DFT results

compound	symmetry	system	method	remark	E_f [eV]
tetragonal Mg4RhNi	P4/mmm, #123	Mg_Rh^× defect, 24-atom host supercell, chemical potentials taken from the elemental phases	MACE-MPA-0 (machine-learned potential)	-	1.58
orthorhombic CuMnSnSe4	Imma, #74	Sn_Mn^× defect, 28-atom host supercell, chemical potentials taken from the elemental phases	HSE06	doubtful: it includes the strain energy of another functional's geometry	1.53
HfV6Ga6	Immm	neutral Ga vacancy (13-fold site), 26-atom cell, from the pure elements	MACE-MPA-0 (machine-learned potential)	-	2.74
orthorhombic ScPoBr	Pmmn, #59	Po_Br^× defect, 24-atom host supercell, chemical potentials taken from the elemental phases	PET-MAD-S 1.6+D3(BJ) (machine-learned potential)	-	2.36